Computed values

[r2SCAN on HSE06 geometries] gallium mononitride, Ga-site Au, charge +1, spin 3/2, about C3v symmetry, nucleus: N with 4 Ga at 1.93 to 1.96 Å, 4.93 Å from the atom with the most spin, mean of 6 alike: ¹⁴N quadrupole coupling constant e²qQ/h = 0.15 MHz, Voronoi spin population of the atom = 0.032 electrons